Calculated properties

| Formula | Symmetry | System | Functional | Result |
|---|---|---|---|---|
| Mn2Pd5Cu | I4/mmm | - | MACE-MPA-0 (machine-learned potential) | C44 88.50 GPa; isotropic Poisson ratio (VRH) 0.317; longitudinal wave speed cL in a polycrystal 4.732 km s⁻¹; vt (polycrystal) 2.449 km s⁻¹; Debye temperature from elastic constants 331.2 K |
| Hf5Si2N3 | R-3m, no. 166 | - | PET-OMat-S (machine-learned potential) | C44 130.0 GPa; isotropic Poisson ratio (VRH) 0.284; longitudinal wave speed cL in a polycrystal 5.083 km s⁻¹; vt (polycrystal) 2.793 km s⁻¹; Debye temperature from elastic constants 382.3 K |
| CoRuAl | P3m1 | - | PET-OMat-S (machine-learned potential) | C44 83.47 GPa; isotropic Poisson ratio (VRH) 0.284; longitudinal wave speed cL in a polycrystal 6.010 km s⁻¹; vt (polycrystal) 3.299 km s⁻¹; Debye temperature from elastic constants 461.7 K |
| potassium lutetium telluride KLuTe4 | P4/nbm, no. 125 | - | PBEsol | C44 11.75 GPa; isotropic Poisson ratio (VRH) 0.261; longitudinal wave speed cL in a polycrystal 2.936 km s⁻¹; vt (polycrystal) 1.671 km s⁻¹; Debye temperature from elastic constants 173.8 K |
| Al2CS | I-42d | - | SevenNet-l3i5 (machine-learned potential) | C44 76.03 GPa; isotropic Poisson ratio (VRH) 0.305; longitudinal wave speed cL in a polycrystal 8.454 km s⁻¹; vt (polycrystal) 4.479 km s⁻¹; Debye temperature from elastic constants 596.8 K |
| Fe2Rh2Pd3 intermetallic | R3m, no. 160 | - | MACE-MPA-0 (machine-learned potential) | C44 64.96 GPa; isotropic Poisson ratio (VRH) 0.310; longitudinal wave speed cL in a polycrystal 5.139 km s⁻¹; vt (polycrystal) 2.699 km s⁻¹; Debye temperature from elastic constants 369.8 K |
| ordered In0.75Ga0.125Al0.125N | P3m1, no. 156 | - | PET-OMat-S (machine-learned potential) | C44 57.63 GPa; isotropic Poisson ratio (VRH) 0.292; empirical Vickers hardness estimate 9.629 GPa; longitudinal wave speed cL in a polycrystal 5.856 km s⁻¹; vt (polycrystal) 3.173 km s⁻¹; Debye temperature from elastic constants 430.2 K |
| NbAlMo6 | P4/mmm | - | PET-OMat-S (machine-learned potential) | C44 72.59 GPa; isotropic Poisson ratio (VRH) 0.342; longitudinal wave speed cL in a polycrystal 5.838 km s⁻¹; vt (polycrystal) 2.859 km s⁻¹; Debye temperature from elastic constants 379.8 K |
| Bi3ScSb2S9 | P3m1, no. 156 | - | MACE-MPA-0+D3(BJ) (machine-learned potential) | C44 13.38 GPa; isotropic Poisson ratio (VRH) 0.299 |
| barium titanium vanadium oxide BaTiV2O8 | P-3m1, no. 164 | - | CHGNet 0.3.0 (machine-learned potential) | C44 11.80 GPa; isotropic Poisson ratio (VRH) 0.366; longitudinal wave speed cL in a polycrystal 4.580 km s⁻¹; vt (polycrystal) 2.107 km s⁻¹; Debye temperature from elastic constants 277.7 K |
| ordered Sn0.5Ge0.5O2 | I-4m2, no. 119 | - | SevenNet-l3i5+D3(BJ) (machine-learned potential) | C44 48.94 GPa; isotropic Poisson ratio (VRH) 0.334; longitudinal wave speed cL in a polycrystal 6.362 km s⁻¹; vt (polycrystal) 3.177 km s⁻¹; Debye temperature from elastic constants 458.6 K |
| In2Al3AsBi4 | R3m, no. 160 | using the In2Al3AsSb4 cell parameters | PBEsol | C44 17.18 GPa; isotropic Poisson ratio (VRH) 0.353; longitudinal wave speed cL in a polycrystal 3.565 km s⁻¹; vt (polycrystal) 1.701 km s⁻¹; Debye temperature from elastic constants 183.4 K |
| Fe7Co intermetallic | R-3m, no. 166 | - | SevenNet-0 (machine-learned potential) | C44 39.55 GPa; isotropic Poisson ratio (VRH) 0.298; longitudinal wave speed cL in a polycrystal 4.298 km s⁻¹; vt (polycrystal) 2.306 km s⁻¹; Debye temperature from elastic constants 339.9 K |
| Y2TiAu6 intermetallic | P6/mmm, no. 191 | - | MACE-MPA-0 (machine-learned potential) | C44 17.91 GPa; isotropic Poisson ratio (VRH) 0.398; longitudinal wave speed cL in a polycrystal 3.184 km s⁻¹; vt (polycrystal) 1.312 km s⁻¹; Debye temperature from elastic constants 160.9 K |
| Al3Ga2BN6 | R3, no. 146 | - | PET-OMat-S (machine-learned potential) | C44 117.7 GPa; isotropic Poisson ratio (VRH) 0.227; empirical Vickers hardness estimate 19.98 GPa; longitudinal wave speed cL in a polycrystal 9.309 km s⁻¹; vt (polycrystal) 5.530 km s⁻¹; Debye temperature from elastic constants 843.9 K |
| Nb4In3 | I4/mmm | - | PET-OMat-S (machine-learned potential) | C44 51.22 GPa; isotropic Poisson ratio (VRH) 0.328; longitudinal wave speed cL in a polycrystal 4.457 km s⁻¹; vt (polycrystal) 2.254 km s⁻¹; Debye temperature from elastic constants 276.2 K |